compound  space group  system  observed  theory  remark  result
MnLa₂CdO₆  R3̄  -  -  rVV10  -  magnetic moment 0.30 μ_B/atom
Ni₉TiZrY  R3m  -  -  SevenNet-0 (machine-learned potential)  -  volume per atom 13.4 A^3/atom
Ir₅Ti  F4̄3m  -  -  DFT (PBEsol)  -  formation energy 0.16 eV atom⁻¹
Pb₂Sn₂SSe₃  P3m1  pressurized to 1.5 GPa  -  DFT (PBEsol)  -  volume per atom 31.9 A^3/atom
In₂Mg₃P₄  C2/c  pressurized to 6 GPa  -  evGW0@r2SCAN  -  theoretical minimum direct band gap 1.876 eV
NiMoH6  R-3m  -  -  r2SCAN meta-GGA  -  density 5.854 g/cm3; nearest-neighbor distance averaged over all atoms 1.624 Å; lattice parameter a 3.594 Å; length of lattice vector c 12.22 Å; avg. NN distance at the H site (2 neighbors) 1.613 Å
SrPbSnO4  Cmcm  on the lattice of SrCaSnO4  -  evGW0@PBEsol  -  theoretical VBM–CBM gap 3.91 eV
ferroelectric lithium tantalate  -  [11̄00] axis strained by +2%, remaining dimensions unchanged  unstrained LiTaO3 (R3c): band gap 4.7 eV  r2SCAN0  -  theoretical VBM–CBM gap 6.30 eV
scheelite-type barium tungstate  -  +2% biaxial (100) strain at constant perpendicular cell length  -  DFT-LDA  -  theoretical minimum direct band gap 4.644 eV
TaCs₃SeTe₃  R3m  -  -  MVS  -  electron band mass 1.03 mₑ
Al₆Rh₅Pt  Cmmm  -  -  r2SCAN meta-GGA  -  formation energy -1.14 eV atom⁻¹
Ta₂LuYN₄O₂  Fmm2  -  -  r2SCAN meta-GGA  -  density 9.735 g/cm3; nearest-neighbor distance averaged over all atoms 2.087 Å; lattice parameter a 7.691 Å; b 7.758 Å; length of lattice vector c 8.163 Å; avg. NN distance at the Y site (8 neighbors) 2.588 Å
Al₂Mg₂Se₅  P3̄m1  [11̄00]–[0001] shear strain: +4.5%  -  PBE0  -  theoretical VBM–CBM gap 2.87 eV
AgRuF₆  P3̄1c  pressurized to 10 GPa  -  HSE06 hybrid DFT  -  electron band mass 2.88 mₑ
Cd₂Cu₂Ca₃P₄  P3̄m1  -  -  PET-OMAD-S (machine-learned potential)  -  arithmetic mean of the Voigt and Reuss shear moduli 44.03 GPa; Young's modulus (Voigt–Reuss–Hill average) 108.9 GPa; elastic stiffness constant C11 153.5 GPa; elastic stiffness constant C12 48.23 GPa; elastic stiffness constant C13 37.39 GPa; elastic stiffness constant C33 91.15 GPa
Mo4AlGeC2  P-6m2  +1.2% biaxial strain in the (10-10) plane  -  PET-OMat-S (machine-learned potential)  -  energy relative to the unstrained structure 3.609 meV/atom; average in-plane normal stress (+ tensile, − compressive) 3.516 GPa
AlNbO4  Cmcm  -  -  RPA@r2SCAN  -  formation energy -2.87 eV atom⁻¹
C₆H₂Br₂N₂O  P2₁2₁2₁  pressurized to 4 GPa  -  DD-r2SCANH  -  theoretical minimum direct band gap 3.575 eV
AgBa₂LiAs₂  P6̄m2  -  -  N12  without LO-TO splitting  highest phonon wavenumber at q = 0 (without LO–TO splitting) 328 cm^-1
C₆Cl₂N₂S₄  P2₁/c  -  -  HSE06+D3(BJ)  -  theoretical VBM–CBM gap 1.29 eV
Ga6SbN2As5  Cm  -  -  r2SCAN meta-GGA  -  formation energy -0.14 eV atom⁻¹
niobium tetrafluoride  I4/mmm  -  -  rVV10  -  density of states within about 0.2 eV of the Fermi energy 0.661 states/eV per atom
InZnPd₂Pt₄Mg₈  P2/m  -  -  HSE06 hybrid DFT  -  formation energy -0.74 eV atom⁻¹
MgSiAsP  C2  I212121 order  -  DFT (PBEsol)  -  volume per atom 22.0 A^3/atom